First-principles data

| Crystal | Space group | Case | Functional | Result |
|---|---|---|---|---|
| (013) ZnNi2Tb2 surface | Immm | no spin | r2SCAN meta-GGA | electron work function 3.20 eV |
| FeMgBr4 | P-1 | - | r2SCAN+U | theoretical density 4.02 g cm⁻³; E_compound − E_competing phases 0 meV per atom |
| BiLa3S6 | P21/m | temperature: 300 | r2SCAN meta-GGA | κL along c at 300 K (r2SCAN-BTE) 0.80 W/m-K |
| SnPb4S5 | R-3m | - | r2SCAN meta-GGA | V/N 26.2 Å³ per atom |